DFT results

With transition-state theory on HSE06-D3(BJ)//r²SCAN+rVV10, we obtain for the etch step (*O)SiF3 + CHF3(g) → *OCHF2 + SiF4(g) (CHF3 breaking the last Si-O back bond; once the site has reacted with 2 HF) on a-SiO$_2$ with 4.1 F atoms/nm² (Si center with bond distances of 1.56, 1.57 and 1.57 Å to F and 1.60 Å to O before reaction, 1.60 Å bond cleaved, 1.45 nm² simulation cell) (remark: r2SCAN+rVV10 missed its lab check on barriers; a lower path may exist; one patch of a glass that a learned potential made; one site of one small amorphous model; the surface is metastable, as it has a lower form) a log10(r/s⁻¹) for barrier crossing per vacant site from the gas at 1 Torr and 25 °C of -51.6, a log10(r/s⁻¹) for barrier crossing per vacant site from the gas at 1 Torr and 250 °C of -29.0, a log10(r/s⁻¹) for barrier crossing per vacant site from the gas at 1 Torr and 600 °C of -16.8, a log10(k/s⁻¹) for barrier crossing from the adsorbed state at 25 °C of -44.8, a log10(k/s⁻¹) for barrier crossing from the adsorbed state at 250 °C of -20.9 and a log10(k/s⁻¹) for barrier crossing from the adsorbed state at 600 °C of -8.1.

Calculations on the reaction SiHCl3(g) → SiCl3* + H* (dissociative adsorption) at the two atoms of one dimer (bare Ge and bare Ge) on otherwise Cl-terminated Ge(001)-(2×1) (2.56 nm² supercell) with transition-state theory on rev-vdW-DF2//r²SCAN+rVV10 (remark: r2SCAN+rVV10 missed its lab check on barriers) yield a log10(rate/s⁻¹) per free site from the gas at 1 Torr, 300 °C of -3.6, a log10(rate/s⁻¹) per free site from the gas at 1 Torr, 400 °C of -2.9, a log10(rate/s⁻¹) per free site from the gas at 1 Torr, 500 °C of -2.4, a log10(k/s⁻¹) from the adsorbed state at 300 °C of 2.8, a log10(k/s⁻¹) from the adsorbed state at 400 °C of 4.2 and a log10(k/s⁻¹) from the adsorbed state at 500 °C of 5.2.